DFT results

Compound	Space group	Case	Method	Remark	Result
RbO	Immm	on the lattice of CsO	LDA	-	mean electron effective mass 0.74 m_e
Zn3Mg4O7	No. 139	-	PET-OMat-S (machine-learned potential)	without LO-TO splitting	highest zone-center phonon frequency 617 cm-1